Simulation summary

PBEsol predicts that perovskite NiLiH3 has a shear modulus of 63 GPa and an E of 156 GPa.
r2SCAN gives Si3O6I (C2/m) a shear modulus of 21 GPa and an E of 57 GPa.